DFT results

r2SCAN-D4//ωB97X-D3(BJ) predicts that the dissociative attachment process e + MoOCl(OH) → O⁻ + MoCl(OH) in the gas phase (remark: not checked against measurements) has a thermochemical threshold energy at 0 K of 5.32 eV.

ωB97M-V//ωB97X-D3(BJ) predicts that the gas-phase dissociative ionization e⁻ + HOCl → ClO⁺ + H + 2 e⁻ (remark: not checked against measurements) has a thermochemical threshold energy at 0 K of 14.79 eV.

PBE0-D3(BJ)//ωB97X-D3(BJ) gives the gas-phase dissociative ionization e⁻ + AlH2(OEt) → AlH(OEt)⁺ + H + 2 e⁻ (remark: not checked against measurements) a thermochemical threshold energy at 0 K of 10.23 eV.

ωB97M-V//ωB97X-D3(BJ) gives the Sb(SiH3)⁺ + SiH3 + 2e⁻ channel in electron ionization of gas-phase Sb(SiH3)2 (remark: not checked against measurements) a thermochemical threshold energy at 0 K of 10.58 eV.